Simulation summary

(benzene)(1,3-cyclohexadiene)ruthenium adsorbed on bare TiN(100), 0.86 intact molecules per nm² by r2SCAN+rVV10 (remark: partly dissociated, with a bond stretched by over 18%) => shortest C(adsorbate)-Ti(surface) bond length 2.56 Å, shortest H(adsorbate)-Ti(surface) bond length 2.19 Å, shortest Ru(adsorbate)-N(surface) bond length 2.08 Å, largest Ru-C bond length change upon adsorption 2.147 Å, largest-magnitude change in C-C bond length on adsorption (signed) -0.049 Å, largest C-H bond length change upon adsorption 0.010 Å